With r2SCAN, we obtain for the [1-210] symmetric tilt grain boundary with boundary plane (30-35) in hcp Ru a shortest Ru-Ru distance of 2.37 Å.

With r2SCAN, we obtain for Ru substituting for Al at the Σ3 (112)[1-10] symmetric tilt grain boundary in CsCl-type RuAl (1.15 solute atoms per nm²) a shortest Ru-Ru distance of 2.48 Å, a shortest Ru-Al distance of 2.99 Å, a Bader charge of the Ru solute of -0.05 e and an expansion normal to the boundary, relative to the clean one of 0.02 Å.